With PBEsol, we obtain for FeCo5 (P-62m) an a of 4.262 angstrom and a unit-cell parameter c of 4.007 angstrom.
Calculations on the (100) surface of NbPt6Ni2 (C2/m) (t_film = 16.5 Å) with r²SCAN yield a surface formation energy of 1.90 J/m^2.
Calculations on BaLa8Ir4 (P-1) with HSE06 yield a density of states within about 0.4 eV of the Fermi energy of 0.719 states/eV per atom.
With r²SCAN0, we obtain for CuAu-ordered CuAlS2 a calculated widest band gap in the vicinity of the Fermi level of 3.797 eV and a calculated highest occupied to lowest unoccupied eigenvalue gap of 3.797 eV. Measurements on CuAlS2 (chalcopyrite) find a band gap of 3.5 eV (approximate).
Calculations on substitutional Bi on the Si site (Bi_Si) in MgSiO3 post-perovskite (Cmcm) (doped with 25% bismuth) with DD-r²SCANH (remark: doubtful) yield a calculated widest band gap in the vicinity of the Fermi level of 3.458 eV. As measured, undoped MgSiO3 (enstatite, Pbca) has a band gap of 8.8 eV (300 K, normal-incidence specular reflectance).
With HSE06, we obtain for the (100) surface of CsAlH2 (Cmcm) (t_film = 14.8 Å) a film thickness measured between the outermost atomic centers of 14.31 angstrom and a separation of the closest pair of atoms of 1.659 angstrom.
Calculations on substitutional vanadium on the Ti site in TiS (P-6m2) (1/18 substitution) with HSE12s yield a density of states within about 0.4 eV of the Fermi energy of 0.171 states/eV per atom.
Calculations on Mg2Ir2Ga (P4/mbm) with HSE06 yield a density of states within about 0.4 eV of the Fermi energy of 0.166 states/eV per atom.
With PBEsol, we obtain for Fe6Co6NiPd (Amm2) a ΔEf of 0.04 eV per atom.
With HSE06, we obtain for substitutional Cd on the Li site (Cd_Li) in LiAg3Br4 (I-42m) (1/4 substitution) (remark: doubtful: it includes the strain energy of another functional's geometry) an energy of substitution of 3.09 eV.
With r²SCAN, we obtain for a neutral C antisite on the Cl site (C_Cl) in RbNiC2N2Cl (I4/mmm) (periodic cell with 28 atoms) a calculated widest band gap in the vicinity of the Fermi level of 0.362 eV and a calculated highest occupied to lowest unoccupied eigenvalue gap of 0.362 eV.
Calculations on the neutral Si vacancy (V_Si) (site 9 of 9) in Ge3Si13 (Pmm2) (32-atom supercell, Ge-rich conditions) with MACE-MPA-0 (machine-learned potential) yield a formation energy of 2.30 eV.
Calculations on the (11-20) surface of ZnMoF6 (R-3) (t_film = 5.2 Å) with r²SCAN yield a total magnetic moment per atom of 0.25 μB/atom.
Calculations on a neutral Ir vacancy in LaIr2O6 (P-31m) (27-atom cell) with HSE12s (remark: doubtful) yield a total magnetization of the cell of 6 Bohr magnetons and a largest on-site spin moment of 1.449 Bohr magnetons.
With r²SCAN, we obtain for the (11-20) surface of Rh2CoAl (P3m1) (t_film = 5.4 Å) an average distance from each atom to its closest neighbor of 2.438 angstrom, a film thickness measured between the outermost atomic centers of 4.305 angstrom and a separation of the closest pair of atoms of 2.372 angstrom.
With HSE06, we obtain for SnPd7Te8 (P3m1) (close pair) (remark: doubtful: it includes the strain energy of another functional's geometry) a pair binding energy (negative = bound) of -0.197 eV.
With SevenNet-l3i5 (machine-learned potential), we obtain for the (0001) surface of Mg2Sc3Pd4 (P-3m1) (8.7 Å film) a surface formation energy of 0.76 J/m^2.
With r²SCAN, we obtain for Mn4CrO8 (C2/m) (remark: not the ground state) an a of 10.26 angstrom, a cell parameter along the b axis of 5.733 angstrom and a unit-cell parameter c of 6.038 angstrom.
With HSE06, we obtain for the (10-10) surface of BaPd2Au (R-3m) (t_film = 8.0 Å) (remark: doubtful: it includes the strain energy of another functional's geometry) a surface formation energy of 0.93 J/m^2.
With r²SCAN+D3(BJ)+SOC, we obtain for the (010) surface of AgCuAu2Sn2 (Cmme) (6.6 Å film) (remark: doubtful: it includes the strain energy of another functional's geometry) a surface formation energy of 0.97 J/m^2.
Calculations on substitutional Sn on the Mg site (Sn_Mg) in MgRhSb (F-43m) (1/8 substitution) with AM05 yield a density of states within about 0.4 eV of the Fermi energy of 0.569 states/eV per atom.
With PBEsol, we obtain for a neutral S antisite on the Si site (S_Si) in Sc5SiS5 (C2/m) (vs. pure elements, 44 atoms/cell) a formation energy of -2.83 eV.
Calculations on a neutral N interstitial in Sc2InAl3N6 (P-3m1) (48-atom cell, from the pure elements) with r²SCAN yield a formation energy of 4.36 eV.
With r²SCAN, we obtain for the (100) surface of Ba2TaS2Se2 (I4/mmm) (t_film = 4.8 Å) an average distance from each atom to its closest neighbor of 2.634 angstrom, a film thickness measured between the outermost atomic centers of 3.552 angstrom and a separation of the closest pair of atoms of 2.313 angstrom.
With MACE-MPA-0 (machine-learned potential), we obtain for substitutional Bi on the Sn site (Bi_Sn) in ZnAl2SnN4 (Pm) (1/4 substitution) an energy of substitution of 2.16 eV.
With HSE06, we obtain for the (10-10) surface of Pd3AgCu2 (P-3m1) (t_film = 7.1 Å) a workfunction of 4.80 eV.
With r²SCAN, we obtain for TaTi3C4 (Cmmm) a density of states within about 0.4 eV of the Fermi energy of 0.227 states/eV per atom.
With rVV10, we obtain for Sb substituting for V (site 1 of 2) in TaWV2S8 (Pmm2) (1 in 4) a density of states within about 0.4 eV of the Fermi energy of 0.475 states/eV per atom, a spin polarization near the Fermi level of -7.75 % and a largest on-site spin moment of 0.767 Bohr magnetons.
With vdW-DF2, we obtain for a sheet of CaPb2O2Cl2 (C2/m) (1 layer) a reciprocal of the direction-averaged inverse hole effective mass of 3.528 m_0.
With MS-B86bl, we obtain for a neutral Ir-on-Al antisite (next to 8 Rh) in IrRh2Al3 (P4/mmm) (24-atom cell, from the pure elements) (remark: doubtful: it includes the strain energy of another functional's geometry) a formation energy of 3.98 eV.
With r²SCAN, we obtain for KCu3Se2 (C2/m) an a of 15.17 angstrom, a cell parameter along the b axis of 3.995 angstrom and a unit-cell parameter c of 8.398 angstrom.
Calculations on CoNi3Cu2 (P-3m1) with PET-OMat-S (machine-learned potential) yield a bulk modulus K of 177 GPa.